Ge₄SeS₃ (No. 2), F substitutional on Se, ordered alloy by r²SCAN+rVV10 => Bader charge of the F atom in charge state +1 -0.77 e, Bader charge of the F atom in charge state -1 -0.79 e
Al8SbAs7 (F-43m), F on Sb's site, an ordered alloy by r2SCAN => Bader charge of the F atom in charge state +2 -0.98 e, Bader charge of the F atom in charge state 0 -1.02 e